ZnBeSe2 in Pna21 was studied in DFT (r2SCAN), where its largest Pockels coefficient equals 1.22 pm/V, its largest n3r equals 18.1 pm/V and its largest n3r over the permittivity along the field equals 2.04 pm/V.
Within DFT (r2SCAN), Tb<sub>2</sub>Ti<sub>2</sub>O<sub>5</sub>S<sub>2</sub> in #139 (calculated at 300 K) is found to have a cubic forces at classical thermal displacements percent of harmonic of 15, a four phonon percent of heat carrying phonons scattering of 5 and a tunnelling percent of conductivity of 7.